Calculated properties

RbCoF3 [Pm-3m] by r2SCAN+U → elastic constant (C11) 140 GPa, elastic constant (C12) 51.8 GPa, elastic constant (C44) 39.7 GPa
UAgTlS3 [Cmcm] by r2SCAN+rVV10 → volume 24.4 Å³/atom
AuRh2Y3 [P4/mmm] by r2SCAN → nearest neighbours (Y–Rh) 2.96 Å, nearest neighbours (Y–Au) 3.10 Å
Ga4Au3Ca2Ge [P-4m2] by r2SCAN → states at the Fermi level 0.36 per eV per atom
Na2Al(CO3)(PO4) [P21/m] by r2SCAN → mean electron mass 0.59 m_e
Ga3In2Mg [C2/c] by r2SCAN → states at the Fermi level per eV per atom of its element (In 5s) 0.11, states at the Fermi level per eV per atom of its element (In 5p) 0.29, states at the Fermi level per eV per atom of its element (Ga 4s) 0.098, states at the Fermi level per eV per atom of its element (Ga 4p) 0.32
GeIr2Se5 [P2/m] by HSE06 → computed band gap 1.30 eV
SnAu2Cu2 [P4/mbm] by r2SCAN → states at Fermi level with spin-orbit coupling 0.30 per eV per atom
FrAgF6 [R-3m] by r2SCAN → electrons per atom (filled shells, Ag 4d) 8.3, band centre from the valence band top (filled shells, Ag 4d) -5.10 eV, electrons per atom (filled shells, F 2p) 5.5, band centre from the valence band top (filled shells, F 2p) -1.19 eV
Li2TeO4 [P4122] by r2SCAN → mean Bader charge (Li) 0.91 e, mean Bader charge (Te) 3.37 e, mean Bader charge (O) -1.30 e
PdMg2Ba2 [C2/c] by r2SCAN → width of hyperbolic range 0.00 eV, mean interband ε2 from 800 to 2500 nm 33
PbRb4O3 [Pbca] by r2SCAN shifted to the HSE06 gap → refractive index at long wavelengths 1.89, electronic permittivity 3.58, refractive index at 589 nm 1.99, birefringence at long wavelengths 0.030, birefringence at 589 nm 0.034, Abbe number 11
InPt15Mg4 [P4/mmm] by r2SCAN → plasma frequency 5.05 eV, rms Fermi velocity 4.06 ×10⁵ m/s, resistivity times mean free path 8.98 ×10⁻¹⁶ Ω m², lowest plasma frequency 4.11 eV, highest plasma frequency 5.46 eV, resistivity times mean free path along best axis 7.68 ×10⁻¹⁶ Ω m²
Rh2LaP [Cmcm] by r2SCAN → states at the Fermi level 0.46 per eV per atom
Al5Ni2NbTi2 [P4/mbm] by r2SCAN → shear modulus 83.5 GPa, Young's modulus 210 GPa, Poisson ratio 0.26, density 4.98 g/cm³, hydrostatic bulk modulus 146 GPa, universal anisotropy index 0.36
Rh3BaGe2 [Imma] by r2SCAN → plasma frequency 3.72 eV, rms Fermi velocity 5.57 ×10⁵ m/s, resistivity times mean free path 20.9 ×10⁻¹⁶ Ω m², lowest plasma frequency 2.44 eV, highest plasma frequency 5.41 eV, resistivity times mean free path along best axis 10.4 ×10⁻¹⁶ Ω m²